PBE+D3(BJ) gives a neutral Nb vacancy defect (Vac_Nb) in NbWS4 (Pmmn, orthorhombic) (24-atom cell) a density of states within about 0.4 eV of the Fermi level of 0.498 states/eV per atom.
PBEsol gives a S atom occupying a N lattice site (S_N) in Ta2NbN3 (P-6, hexagonal) (1 in 18) (remark: doubtful: it includes the strain energy of another functional's geometry) a substitution energy of 3.83 eV.
vdW-DF-C09 gives the (111) facet of L12 Ni3Fe (Pm-3m, cubic) (8.2 Å film) a net moment of 1.21 μB per atom.
PBE+D4 gives an In atom occupying an Au lattice site (In_Au) in AuBe (P213, cubic) (1 in 16) (remark: doubtful: it includes the strain energy of another functional's geometry) a substitution energy of 0.65 eV.
PBE+D3(BJ) gives an isolated sheet of NbWMo2S8 (Cm, monoclinic) (1 layer) a density of states within about 0.2 eV of the Fermi level of 0.322 states/eV per atom.
PBEsol gives a neutral interstitial H atom (H_i) in Ti2CN (R-3m, rhombohedral) (28-atom cell, from the pure elements) a defect formation energy of 1.44 eV.
PBE+D3 gives a sheet of CdCl2 (R-3m) (3 layers) a cleavage energy of 0.19 J/m².
PBE gives a Sb atom occupying a Zn lattice site (Sb_Zn) in rock-salt zinc monoxide (Fm-3m, cubic) (1 in 27) a substitution energy of 2.55 eV.